At the GGA-PBEsol level, diffusion of the pair of substitutional P and a vacancy on Al sites along the Σ11 (113)[1-10] symmetric tilt grain boundary in L12 Al3Sc (remark: not checked against measurements) shows a defect segregation energy, E<sub>seg</sub>, from the Al<sub>3</sub>Sc bulk to the boundary (negative for attraction) of -0.57 eV.